Simulation summary

Formula, System, Method, Remark, Result
the reaction B2* → 2 B* on Ir(111), -, harmonic transition-state theory on rev-vdW-DF2, this method missed its lab check on barriers, "log10 k_f(200 °C) in s⁻¹ 5.4; log10 k_f(300 °C) in s⁻¹ 6.8; log10 k_f(400 °C) in s⁻¹ 7.7; log10 of the reverse rate constant in s⁻¹ at 300 °C, per site at unit coverages 5.5"
reaction Ru(CH3)(Cp)* → Ru(Cp)* + CH3* on Ru(0001), -, harmonic transition-state theory on optB88-vdW//rev-vdW-DF2, "the same calculation in rev-vdW-DF2 missed its lab check on barriers; no saddle, as the path falls straight to the products", "log10 k_f(200 °C) in s⁻¹ 8.1; log10 k_f(300 °C) in s⁻¹ 8.8; log10 k_f(400 °C) in s⁻¹ 9.3; log10 of the reverse rate constant in s⁻¹ at 300 °C, per site at unit coverages 4.3"
reaction Mo(CH2CHCH2)Cp(CO)2* → Mo(CH2CHCH)Cp(CO)2* + H* on Mo(110) precovered with 2.9 CH2CHCH2 per nm², 1.75 nm² cell, harmonic transition-state theory on rev-vdW-DF2, "this method missed its lab check on clean surfaces' barriers; the layer rearranges into a higher form than its reference, and a lower one may exist; an adsorbed state may be short-lived; the search may have missed a lower arrangement of the layer; only an estimate, as no saddle converged; may be too fast, as any rise to the separated fragments isn't counted", log10 k_f(200 °C) in s⁻¹ 11.5; log10 k_f(300 °C) in s⁻¹ 11.8; log10 k_f(400 °C) in s⁻¹ 11.9
reaction Rh(acac)3* → Rh(acac)2* + acac* on Rh(111) precovered with 2.5 CH3 per nm², "1.57 nm² cell, acac: acetylacetonate", harmonic transition-state theory on rev-vdW-DF2, "this method missed its lab check on clean surfaces' barriers; the layer rearranges into a higher form than its reference, and a lower one may exist; the search may have missed a lower arrangement of the layer; DFT didn't follow the whole path; the saddle is mainly another motion than the bond's breaking; may be too fast, as any rise to the separated fragments isn't counted", log10 k_f(200 °C) in s⁻¹ 3.5; log10 k_f(300 °C) in s⁻¹ 5.3; log10 k_f(400 °C) in s⁻¹ 6.6
SiBr3CH3* → SiBr3* + CH3* on the Si-terminated C49-TiSi2(021) surface (a < c < b), -, harmonic transition-state theory on r²SCAN+rVV10//rev-vdW-DF2, the same calculation in rev-vdW-DF2 missed its lab check on barriers, "log10 k_f(200 °C) in s⁻¹ -5.5; log10 k_f(300 °C) in s⁻¹ -2.2; log10 k_f(400 °C) in s⁻¹ 0.1; log10 of the reverse rate constant in s⁻¹ at 300 °C, per site at unit coverages -10.2; log10 of the probability of reaction per surface impingement from the gas at 300 °C -15.5"
*CoH(PF3)4 → *CoH(PF3)3 + *PF3 on the Si-terminated (111) facet of CoSi2, -, harmonic transition-state theory on rev-vdW-DF2, this method missed its lab check on barriers, "log10 k_f(200 °C) in s⁻¹ -3.0; log10 k_f(300 °C) in s⁻¹ 0.0; log10 k_f(400 °C) in s⁻¹ 2.1; log10 of the reverse rate constant in s⁻¹ at 300 °C, per site at unit coverages -11.7; log10 of the probability of reaction per surface impingement from the gas at 300 °C -13.2"
dissociation of adsorbed TiF into adsorbed Ti and adsorbed F on Si/Ti-terminated Ti5Si3(0001), -, harmonic transition-state theory on rev-vdW-DF2, this method missed its lab check on barriers, log10 k_f(200 °C) in s⁻¹ 5.1; log10 k_f(300 °C) in s⁻¹ 6.5; log10 k_f(400 °C) in s⁻¹ 7.4
transfer of one oxygen atom from adsorbed MoO(NH2) to the Mo/N-terminated β-Mo2N(001) surface to leave adsorbed Mo(NH2), -, harmonic transition-state theory on rev-vdW-DF2, this method missed its lab check on barriers, "log10 k_f(200 °C) in s⁻¹ -6.1; log10 k_f(300 °C) in s⁻¹ -2.7; log10 k_f(400 °C) in s⁻¹ -0.3; log10 of the reverse rate constant in s⁻¹ at 300 °C, per site at unit coverages 10.2"